First-principles data

crystal & space group & case & observed & theory & remark & calculated electronic band gap [eV] \\
\hline
tetragonal TaVGeSi$_{3}$ & P4mm & - & - & PW91 & - & 0.00 \\
monoclinic ordered MgSe$_{0.75}$Te$_{0.25}$ & Cm & - & - & HSE06+D3(BJ) & - & 2.95 \\
hexagonal AlNbTiC & P-6m2 & - & - & LDA & - & 0.00 \\
monoclinic ordered Hf$_{0.5}$Zr$_{0.5}$S$_{2}$(010) & P2$_{1}$/c & 9.4 Å film & - & HSE06@PBE & - & 1.83 \\
monoclinic Al$_{2}$CuRh(010) & C2/m & 7.1 Å film & - & PBEsol & - & 0.00 \\
orthorhombic ordered In$_{0.5}$Ga$_{0.5}$P(100) & Pmn2$_{1}$ & 4.0 Å film & bulk In0.5Ga0.5P (alloy, F-43m): band gap 1.9 eV (298 K, direct, random alloy (disordered Ga/In)) & HSE06@PBE & - & 2.51 \\
SnGe2O6 & C2 & - & - & PBEsol & doubtful & 2.57 \\
rhombohedral MoSTe & R3m & free-standing 2D crystal, 2 layers & - & PBE+D3(BJ) & doubtful: the gap is so narrow that the bands may be crossed or inverted & 0.07 \\
monoclinic InAlSc$_{2}$Y$_{4}$N$_{8}$ & Pm & - & - & PBE & - & 0.64 \\
monoclinic Zn$_{5}$HgTe$_{6}$(010) & Cm & 19.5 Å film & - & PBEsol & - & 1.18 \\
cubic HgSr & Pm-3m & - & - & PBE & - & 0.00 \\
orthorhombic Sn$_{2}$TiHfO$_{8}$ & Imm2 & - & - & rSCAN & - & 2.46 \\
tetragonal WAg$_{4}$O$_{4}$ & I4/mmm & - & - & PBE & - & 0.93 \\
tetragonal GeSi$_{5}$ & I-4m2 & - & - & LDA & - & 0.47 \\
rhombohedral Zn$_{4}$CdS$_{3}$Te$_{2}$(11-20) & R3m & 8.3 Å film & - & HSE06 & - & 2.56 \\
AlSb (aluminum antimonide) & - & (110) slab, 11.0 Å film & bulk AlSb (sphalerite, F-43m): band gap 1.6 eV (298 K) & rSCAN & - & 0.79 \\